DFT results

Calculations on SbCrO₃ in #99 (at a pressure of 6 GPa) with DFT-PBEsol yield a V/N of 11.1 Å³ per atom. Calculations on AlIn₅P₆ in #156 with GFN1-xTB (tight binding) (remark: without LO-TO splitting) yield a highest-frequency Γ mode without LO–TO splitting of 374 1/cm. Calculations on TiSi₂O₆ in #21 ((100) biaxial strain, ε_∥ = -2.25%, ε_⊥ = 0) with RPBE+U yield a CBM effective mass of 3.14 m₀. Calculations on Cd₂STe in #8 with DFT-PBEsol yield a V/N of 24.1 Å³ per atom. Calculations on a two-dimensional crystal of Al₂SeS with DFT-PBEsol yield a calculated band-gap energy of 1.70 eV. Calculations on TiZrBa₂O₆ in #38 (uniaxial strain ∥ [100]: -0.5%) with LDA+U yield a CBM effective mass of 0.67 m₀. With MACE-MPA-0+D3(BJ) (machine-learned potential), we obtain for monoclinic nickel diphosphide ((100) plane strained biaxially by +1.6%) a lowest optical phonon frequency at Γ (imaginary shown as negative) of 164.5 1/cm. With DFT-r2SCAN, we obtain for NbTa₂VC₄ in #25 (uniaxial strain ∥ [100]: -0.75%) (remark: doubtful: the average over energy may be far from the value at the Fermi level itself, and can even change the other way) a near-Fermi-level density of states (DOS, window half-width ≈ 0.2 eV) of 0.400 states/eV per atom. With PET-OMAD-S (machine-learned potential), we obtain for MoHfSi in #156 a V/N of 17.4 Å³ per atom. With SevenNet-0 (machine-learned potential), we obtain for MoTiGe in #160 (remark: without LO-TO splitting) a highest-frequency Γ mode without LO–TO splitting of 296 1/cm. Calculations on Ga₃InN₄ in #115 with DFT-PBEsol (remark: doubtful) yield a mean clamped-ion dielectric constant of 7.483 and a n_avg (long-wavelength limit, mean over directions) of 2.736. Calculations on Ag₂CuCo in #123 with DFT-PBEsol yield a net spin moment of 0.42 μB per atom.